Computed values

DFT (r2SCAN) run on Sc3N2 (P-3m1), under biaxial strain of +0.5% in the (0001) plane finished: lattice strain Δd/d0 of the (0001) planes = -0.183 %
DFT (r2SCAN) run on TaV5 (Cmmm) (remark: doubtful) finished: electrical resistivity at 300 K = 49 μΩ·cm
PET-MAD-S 1.6 (machine-learned potential) run on Mg5ZnO6 (P4/mmm), at 3 GPa finished: orientation-averaged phonon thermal conductivity at 300 K = 23.59 W m-1 K-1, κph(300 K) perpendicular to the c axis = 26.41 W m-1 K-1, c-axis lattice thermal conductivity at 300 K = 17.95 W m-1 K-1, mean phonon thermal conductivity κph at 300 K, excluding phonon-isotope scattering = 25.21 W m-1 K-1
DFT-LDA run on YCuSn (P63mc), fixed ZrCuSn cell finished: near-Fermi-level density of states (DOS, window half-width ≈ 0.2 eV) = 0.214 states/eV per atom
LAK run on Ca2ScTaO6 (P4/mmm) finished: effective mass of electrons = 0.65 m_0
hybrid DFT (HSE06) run on MnP-type platinum silicide, under biaxial strain of +3% in the (100) plane finished: near-Fermi-level density of states (DOS, window half-width ≈ 0.2 eV) = 0.189 states/eV per atom, E(ε) − E(0) = 26.29 meV atom⁻¹, avg. in-plane stress (+ = tension) = 9.158 GPa
DFT (PBEsol) run on Au2AgZn (P4/mmm) finished: lowest optical phonon frequency at Γ (imaginary shown as negative) = 63.38 cm⁻¹
hybrid DFT (HSE06) run on ordered GeS0.2Te0.8 (R3m) finished: E_f = 0.0 eV/atom
PET-OMat-S+D3(BJ) (machine-learned potential) run on HfZrSnSe6 (P312), -1.5% biaxial strain in (0001), no Poisson relaxation (remark: without LO-TO splitting) finished: highest-frequency Γ mode without LO–TO splitting = 245 cm⁻¹
MACE-MPA-0 (machine-learned potential) run on Li3PTe4 (I-42m) finished: atomic volume = 30 A^3/atom
r²SCAN+rVV10 run on Ti5S2Se6Te2 (P3m1), +2% biaxial strain in (0001), no Poisson relaxation finished: lowest optical phonon frequency at Γ (imaginary shown as negative) = 14.39 cm⁻¹
hybrid DFT (HSE06) run on CsPN2 (Fd-3m) finished: mass density = 5.825 g/cc, nearest-neighbor distance averaged over all atoms = 2.020 Å, a = 7.592 Å, mean distance between the phosphorus site and the 4 closest atoms = 1.644 Å